With DFT-PBEsol, we obtain for a Se-on-S substitution (SeS) in Rh$_{3}$Bi$_{2}$S$_{2}$ (I2$_{1}$3, #199) (1 out of 8) an electronic DOS in a window of about ±0.4 eV centered on the Fermi energy of 0.499 states/eV per atom.
Calculations on Li$_{2}$BaCd$_{2}$SiGe (C2/m, #12) with DFT-r2SCAN yield an electronic DOS in a window of about ±0.4 eV centered on the Fermi energy of 0.224 states/eV per atom.
Calculations on ordered Mg$_{0.25}$Zn$_{0.75}$Pt (I4/mmm, #139) with DFT-HSE06 yield an electronic DOS in a window of about ±0.4 eV centered on the Fermi energy of 0.187 states/eV per atom.
Calculations on a neutral Nb vacancy in TiHf2NbC4 (P2/m) (32-atom cell) with DFT-r2SCAN yield an electronic DOS in a window of about ±0.4 eV centered on the Fermi energy of 0.241 states/eV per atom.